Calculated properties

crystal, space group, functional, hull distance [meV atom⁻¹], energy of cohesion [eV/atom], ρ_calc [g cm⁻³], formation energy with SOC [eV/atom]
Na15SnGe8P, "Cmcm, no. 63", r2SCAN, 0.0, 2.41, 2.87, -0.261